Calculated properties

r2SCAN+U run on gadolinium copper iron oxide GdCu3Fe4O12 (#204), (100) slab, terminated by half a layer of O, with half a layer of Fe, half a layer of O and 2 O beneath, from the bulk band edges finished: electron affinity = 5.20 eV
r2SCAN meta-GGA run on Mg2HgCdS4 (I-42m), (110) surface, ending in HgCdS2 over Mg2S2, from the bulk band edges finished: electron affinity = 4.64 eV
HSE06 hybrid DFT run on 21R-SiC(10-11) surface, Si-terminated, with C, Si, C and Si beneath, from the bulk band edges finished: electron affinity = 3.50 eV; vs expt.: SiC (α (hexagonal), P63mc): electron affinity 3.3 eV
HSE06 hybrid DFT run on Y3Au3Sb4 (I-43d), (110) surface, ending in half a plane of Sb over YAu, from the bulk band edges finished: electron affinity = 4.10 eV
r2SCAN+rVV10 run on SnSiS3 (P21/c), (110) surface, ending in Sn over 3 S, from the bulk band edges finished: electron affinity = 3.78 eV
HSE06 hybrid DFT run on rubidium silver telluride RbAg3Te2 (#12), (001) slab, Rb-terminated, with Te beneath, from the bulk band edges finished: electron affinity = 1.94 eV
r2SCAN meta-GGA run on SnCdCu2SeS3(20-1) surface (#8), Cu2SeS-terminated, with CdSnS2 beneath, from the bulk band edges finished: electron affinity = 5.43 eV
HSE06 hybrid DFT run on AgMg2InSe4 (Cm), (001) surface, ending in Mg over Se, from the bulk band edges finished: electron affinity = 4.15 eV
HSE06 hybrid DFT run on manganese titanium oxide MnTi2O4 (#88), (110) slab, Mn-terminated, with O beneath, from the bulk band edges finished: electron affinity = 3.00 eV
HSE06 hybrid DFT run on wurtzite InP (P63mc), (10-10) surface, ending in InP over InP, from the bulk band edges finished: electron affinity = 4.05 eV; vs expt.: InP (zincblende, F-43m): electron affinity 4.35 eV (300 K)
HSE06 hybrid DFT run on potassium lead chromium oxide K2PbCr2O8 (#166), (0001) slab, K-terminated, with 3 O beneath, from the bulk band edges finished: electron affinity = 1.89 eV
r2SCAN meta-GGA run on Li2AlO(BO3) (P21/c), (100) surface, ending in O over Li, from the bulk band edges finished: electron affinity = 1.58 eV
r2SCAN meta-GGA run on SrGeTeO6(0001) surface (#149), terminated by half a layer of Sr, with 3 O beneath, from the bulk band edges finished: electron affinity = 0.78 eV
r2SCAN meta-GGA run on Fe-Al compound FeAl3 (#136), (111) slab, Al-terminated, with 2 Al beneath, from the bulk band edges finished: electron affinity = 4.21 eV
HSE06 hybrid DFT run on ordered Hf0.5Zr0.5O2(101) surface (#109), terminated by 2 O, with 2 O and HfZr3 beneath, from the bulk band edges finished: electron affinity = 2.26 eV
HSE06 hybrid DFT run on NiAu2F8 (P21/c), (010) surface, ending in F over AuF2 (out of AuF3), F (out of AuF3) and Ni, from the bulk band edges finished: electron affinity = 6.41 eV
HSE06 hybrid DFT run on Sn2H3CPO3Cl2 (P-1), (010) surface, ending in H over H, HC and SnPOCl, from the bulk band edges finished: electron affinity = 1.88 eV
r2SCAN+rVV10 run on magnesium tin telluride MgSn5Te6 (#12), (10-1) slab, Te-terminated, with MgSn5Te4 beneath, from the bulk band edges finished: electron affinity = 3.77 eV
HSE06 hybrid DFT run on C3H12Li2N6O7S(11-1) surface (#15), H3O-terminated, with Li beneath, from the bulk band edges finished: electron affinity = 0.13 eV
HSE06 hybrid DFT run on NiV2O6 (C2/c), (100) surface, ending in 2 O over V and O, from the bulk band edges finished: electron affinity = 6.07 eV
HSE06 hybrid DFT run on calcium silver antimonide CaAgSb (#62), (210) slab, Sb-terminated, with Ca beneath, from the bulk band edges finished: electron affinity = 3.36 eV
r2SCAN+rVV10 run on barium silver telluride BaAg4Te3 (#123), (102) slab, Ag-terminated, with AgTe beneath, from the bulk band edges finished: electron affinity = 4.00 eV
r2SCAN+U run on MgMo2O5 (Cmcm), (100) surface, ending in MgMo2O5 over MgMo2O5, from the bulk band edges finished: electron affinity = 3.01 eV
HSE06 hybrid DFT run on cesium nickel fluoride Cs3NiF7 (#127), (100) slab, Cs-terminated, with F beneath, from the bulk band edges finished: electron affinity = 4.30 eV
r2SCAN meta-GGA run on Li2KBO3(010) surface (#62), Li-terminated, with O beneath, from the bulk band edges finished: electron affinity = 0.14 eV
HSE06 hybrid DFT run on BaCrF5 (P212121), (001) surface, ending in 2 F over BaF, from the bulk band edges finished: electron affinity = 1.40 eV
HSE06 hybrid DFT run on GaSO4F(100) surface (#2), terminated by half a layer of O, with S, half a layer of O and O beneath, from the bulk band edges finished: electron affinity = 4.93 eV
r2SCAN meta-GGA run on lead zirconium oxide PbZr3O8 (#121), (112) slab, terminated by 2 O, with 2 O and PbZr3 beneath, from the bulk band edges finished: electron affinity = 4.68 eV
r2SCAN+rVV10 run on La4N2Se3(100) surface (#15), terminated by half a layer of Se, with Se and La beneath, from the bulk band edges finished: electron affinity = 3.86 eV
r2SCAN meta-GGA run on zinc beryllium sulfide ZnBeS2 (#33), (010) slab, S-terminated, with ZnBe beneath, from the bulk band edges finished: electron affinity = 2.42 eV
r2SCAN meta-GGA run on BaBi2O6 (P-31m), (10-10) surface, ending in half a plane of BaO2 over Bi, from the bulk band edges finished: electron affinity = 4.85 eV
r2SCAN+rVV10 run on As2Se2S (C2/m), (001) surface, ending in As over Se, from the bulk band edges finished: electron affinity = 4.09 eV